Computed values

When the (100) BiPtTi<sub>6</sub> surface (space group Pm-3) is calculated with r²SCAN, the surface formation energy is 1.7 J/m^2.
When the (110) IrSc<sub>3</sub>O surface (space group Cmcm) is calculated with r²SCAN+rVV10, the surface formation energy is 1.6 J/m^2.
We ran r²SCAN on the (211) surface of Sc4Ni3Ir (space group Im-3m) (no spin) and found that its surface formation energy is 1.7 J/m^2.
When the (111) AgTe<sub>2</sub> surface (space group C2/m) is calculated with r²SCAN+rVV10, the surface formation energy is 0.3 J/m^2.
We ran r²SCAN on the (110) surface of Zr4Mo7SeO32 (space group P1) and found that its surface formation energy is 0.6 J/m^2.
We ran r²SCAN on the (12-1) surface of SrCa3Sn4O12 (space group Pm) and found that its surface formation energy is 1.5 J/m^2.
When the (013) Pt<sub>2</sub>Ta surface (space group Immm) is calculated with r²SCAN, the surface formation energy is 2.4 J/m^2.
We ran r²SCAN on the (100) NbGe surface (space group P2<sub>1</sub>3) and found that its surface formation energy is 1.8 J/m^2.